Calculated properties

bare C54-TiSi2(001) slab, reaction MoCl5 → MoCl4* + Cl* at a full inhibitor layer of acetic acid (bound by AcOH → C2H3O2* + H*; 3.2 per nm²), 1.57 nm² cell; rev-vdW-DF2//r2SCAN+rVV10 (remark: not checked against measurements; an unconfirmed saddle; the slab has a lower form); transition-state energy (relative to the separated reactants): -1.50 eV; activation barrier (from the adsorbed state): 0.08 eV; shift of the transition-state energy by the inhibitor (inhibited less uninhibited surface, each at its best site): 5.30 eV
dissociative electron attachment to gas-phase RuHCl2 yielding H⁻ and RuCl2; r2SCAN-D4//ωB97X-D3(BJ) (remark: not checked against measurements); thermochemical threshold energy at 0 K: 1.77 eV
cubic Laves phase LaRh2, r2SCAN structure; r2SCAN+SOC; ballistic conductance per area (across the (001) plane): 0.431 ×10¹⁵ S/m²; ballistic conductance per area (across the (110) plane): 0.407 ×10¹⁵ S/m²; ballistic conductance per area (across the (111) plane): 0.403 ×10¹⁵ S/m²
pristine Cu(111), methoxo(methyl)bis(methylcyclopentadienyl)hafnium adsorbed on a full inhibitor layer of 3-hexyne (bound by hexyne → C6H9* + ½ H2; 2.7 per nm²), less one molecule per cell,, 1.48 nm² cell; optB88-vdW//r2SCAN+rVV10 (remark: not checked against measurements); molecular adsorption energy (negative if bound): -1.17 eV
CHCHCH adsorbed on Hf/N-terminated HfN(100); r2SCAN+rVV10//rev-vdW-DF2 (remark: the same calculation in rev-vdW-DF2 missed its lab check; the program warned about an electronic state); formation energy (against CH4(g) and H2(g)): 3.18 eV
gas-phase dissociation ZnEt2(AsH3) → ZnEt(AsH3) + C2H5; ωB97M-V//ωB97X-D3(BJ) (remark: not checked against measurements); bond dissociation energy at 0 K: 2.87 eV
alpha-quartz SiO2 (P3221), B on Si's site next to N on O's site, charge +1, spin 1/2, about C1 symmetry, nucleus: Si with 3 O at 1.59 to 1.60 Å and 1 N at 1.89 Å, 1.89 Å from the atom with the most spin; DD-PBE0 on HSE06 geometries; net spin on the atom (in its Voronoi cell): -0.001 electrons
single layer of MoS2, one impact of a neutral 25 eV He atom, incident along the normal, on a line that passes 1.44 Å from S at the top and 1.89 Å from S at the top, slab at 0 K, depths below the host's highest atom, negative above it; r2SCAN molecular dynamics (remark: one trajectory, not a mean); depth of the projectile (at 10.3 fs): 0.65 Å; depth of the projectile (at 12.5 fs): 1.28 Å; depth of the projectile (at 17 fs): 2.55 Å; depth of the projectile (at 21.3 fs): 3.83 Å; depth of the projectile (at 23.2 fs): 4.48 Å; depth of the projectile (at 27.1 fs): 5.77 Å